[HSE06 hybrid DFT] InGaAs2 in Cmmm, on the lattice of InGaSb2: calculated band gap = 0.00 eV; vs experiment: unstrained Ga0.5In0.5As (alloy, F-43m): band gap = 0.75 eV
[DFT-LDA] MoO9Sr3Y2 in P-3m1: calculated band gap = 1.80 eV
[HSE12] Br2CrF in Immm: calculated band gap = 2.91 eV
[evGW0@PBEsol] CdCs2GeTe4 in I-42m: calculated band gap = 2.06 eV
[HSE06 hybrid DFT] CuMg2Ru in P4/mmm, +1% biaxial strain in the (110) plane: calculated band gap = 0.00 eV
[LAK] orthorhombic CsPbBr3 in Pnma, +1% uniaxial strain along [001]: calculated band gap = 3.46 eV
[r2SCAN meta-GGA] Al2In2SbTe3 in Imm2: calculated band gap = 0.00 eV
[B3PW91] Br4Cl2Ge3 in P-3m1: calculated band gap = 3.47 eV
[DFT (PBEsol)] CeCoSb2 in P4/nmm, -0.8% biaxial strain in the (110) plane: calculated band gap = 0.00 eV
[HSE06 hybrid DFT] HgLi2S2SnTe2 in Fmm2: calculated band gap = 1.15 eV
[HSE06+D3] Ga3InSe2Te2 in Cm: calculated band gap = 1.02 eV
[HISS+SOC] BiHgP in R3m (remark: doubtful: it relaxed to a cell whose proportions differ from the given one's by over 8%): calculated band gap = 0.00 eV
[DFT (PBEsol)] Au2Cu4Sn3 in C2/m: calculated band gap = 0.00 eV
[HSE06 hybrid DFT] CGaW2 in R-3m: calculated band gap = 0.00 eV
[HSE06 hybrid DFT] AsIn2P in P3m1: calculated band gap = 0.61 eV
[HSE06 hybrid DFT] AuFe8 in Immm, spins ferromagnetic: calculated band gap = 0.00 eV